Calculated properties

When the reaction 1/2 [RhCl(PF3)2]2(g) + 1/3 AlH3(N(CH3)3)(g) → Rh(s) + 1/3 AlCl3(g) + 1/3 N(CH3)3(g) + 2 PF3(g) + 1/2 H2(g) is calculated with rev-vdW-DF2 (remark: this method missed its lab check, putting depositions too far uphill), the reaction energy (electronic) is 0.06 eV, the free energy change of the reaction at 200 °C, 1 bar of each gas is -1.82 eV, the free energy change of the reaction at 300 °C, 1 bar of each gas is -2.17 eV and the free energy change of the reaction at 400 °C, 1 bar of each gas is -2.51 eV.